Simulation summary

At the r²SCAN level, NbRh2Pd [R-3m, #166] shows a B0 of 248 GPa.

According to r2SCAN+rVV10, Pt2Sn [I4/mmm, #139] has a B0 of 178 GPa.

According to r²SCAN, Rb2W2O3(O2)4·3H2O [P-1, #2] has a B0 of 25 GPa.

At the r²SCAN level, Ti4B2N [Pmn21] shows a B0 of 210 GPa.

At the r²SCAN level, CaRu2O6 [Pnma, #62] shows a B0 of 151 GPa.

At the r2SCAN+U+rVV10 level, Ba4ZnScOsMoO12 [P4/mmm, #123] shows a B0 of 157 GPa.

At the r²SCAN level, MoMn4C2 [Cmcm, #63] shows a B0 of 115 GPa.

At the r²SCAN level, TiV5ZnGa [Cmmm, #65] shows a B0 of 130 GPa.